Simulation summary

r2SCAN+rVV10 on r2SCAN geometries predicts that the recoil ejection of SiF2 from the surface of reconstructed amorphous SiO₂ with OH, plus 2.8 HF per nm² (surface-normal impulse toward the vacuum on all of SiF₂, linked to the slab by 2 Si–O bonds, its Si located 3.09 Å below the uppermost atom, 1.45 nm² cell at 0 K) (remark: not checked against measurements; a learned potential made the glass) has a frozen-atom removal energy (to take neutral SiF2 far away with every atom frozen) of 10.65 eV.
HSE06-D3(BJ)//r2SCAN+rVV10 with a ωB97M-V cluster correction gives the etch step (*Si)2(*SiCl)SiCl + Cl(g) → (*Si)2SiCl2 + *SiCl• (Cl• breaking the Si-Si dimer bond; biaxially strained by +2%) on Si(100)-(2×1), with one Cl on each dimer atom (1.23 nm² cell) (remark: not checked against measurements; without the halogen atom's spin-orbit coupling) an adsorption energy before reaction (negative if bound) of -0.13 eV and a reaction energy (from the separated reactants to the product) of -1.77 eV.
PBEsol on rescaled r2SCAN geometries predicts that a free-standing [0001] nanowire (d = 0.79 nm) of Ta₂N (P-3m1) (18 atoms/cell, cell formula Ta₁₂N₆) has a largest atomic magnetic moment of 0.12 μB, a lowest atomic magnetic moment (negative if opposed to the largest) of -0.03 μB and a net sum of the atomic magnetic moments (per 18-atom cell) of 0.57 μB.
DFT-HSE06 gives a Te vacancy complexed with a Te vacancy in zinc blende ZnTe (most stable configuration of each charge state) (remark: the pair may not be bound; not checked against measurements) a change in formation energy at a hydrostatic volume change of -1.5% (charge +4, Fermi level at the valence band top) of 320 meV, a change in formation energy at a hydrostatic volume change of +1.5% (charge +4, Fermi level at the valence band top) of -325 meV, a change in formation energy at -2% biaxial strain in the (001) plane in the most favourable orientation (charge +4, Fermi level at the valence band top) of 579 meV, a change in formation energy at +2% biaxial strain in the (001) plane in the most favourable orientation (charge +4, Fermi level at the valence band top) of -64 meV, a change in formation energy at -1% strain under uniaxial stress along [110] in the most favourable orientation (charge +4, Fermi level at the valence band top) of 277 meV and a change in formation energy at +1% strain under uniaxial stress along [110] in the most favourable orientation (charge +4, Fermi level at the valence band top) of -9 meV.